We ran rev-vdW-DF2 on Al_Nb in Zr₃NbTe₈ [R3̄m, No. 166] (1/4 substitution) (remark: doubtful: it includes the strain energy of another functional's geometry) and found that its substitution energy is 0.8 eV.
When a (101) thin film of Sc₅Pd₄Al (approximately 10 Å thick, {510} in cubic notation, with nickel replacing the outermost palladium) is calculated with r2SCAN, the work function is 3.7 eV.
When Co substituting for Nb in LiNbO2 [P63/mmc] (25% Co) is calculated with PBEsol (remark: doubtful: the moment doesn't fit the electron count, so bands are partly filled on this k-mesh), the net spin moment of the cell is 3.724 μB and the largest spin moment on one atom is 2.775 μB.
When FeNi₅(010) [Cmmm, No. 65] (d_slab = 20.8 Å) is calculated with PBEsol, the surface energy is 2.6 J/m2.
We ran r2SCAN on Ca5Pd2 [C2/c] and found that its density of states within about 0.4 eV of the Fermi level is 0.564 states/eV per atom.
When a neutral C interstitial in La4Sn3 [I-43d] (28-atom cell, Sn-rich) is calculated with HSE06 (remark: doubtful: it includes the strain energy of another functional's geometry), the formation energy is 1.9 eV.
We ran rev-vdW-DF2 on Hf₆P₃Se₄S₂ [C2/m, No. 12] and found that its volume is 21 Å³/atom.
We ran r2SCAN+SOC on the (100) surface of Nb2IrSi2 [P4/mbm] (9.2 Å film) and found that its surface energy is 2.4 J/m2.
When manganese aluminum (MnAl) [Pm3̄m, No. 221] is calculated with PBEsol+DMFT, the largest lasting moment of a d shell in the paramagnet is 1.958 μB and the largest instantaneous moment of a d shell is 2.566 μB.
When the (110) surface of ZrTaIr2 [P4/mmm] (10.5 Å film) is calculated with r2SCAN, the mean distance to the nearest neighbour is 2.764 Å, the distance between the film's outermost nuclei is 9.218 Å and the shortest distance between two atoms is 2.696 Å.
When V_Ru⁰ in TaRuCoGa [F4̄3m, No. 216] (32-atom supercell, referenced to the pure elements) is calculated with r2SCAN+rVV10 (remark: doubtful: it includes the strain energy of another functional's geometry), the formation energy is 2.1 eV.
We ran PBEsol on MnCo₃Ni₃ [P6₃/m, No. 176] and found that its magnetic moment is 1.3 μB/atom.